Computed values

* zinc-blende boron nitride, (O_N + V_B) complex, charge 0, spin 1, about C3v symmetry, nucleus: B with 4 N at 1.52 to 1.58 Å, 1.52 Å from the atom with the most spin, mean of 6 alike: r2SCAN on HSE06 geometries (remark: in a test radical the isotropic part was over 25% off the all-electron value) a_iso(¹¹B) -8.55 MHz, axial part b of the boron-11 hyperfine tensor (where A∥ = a + 2b) 1.37 MHz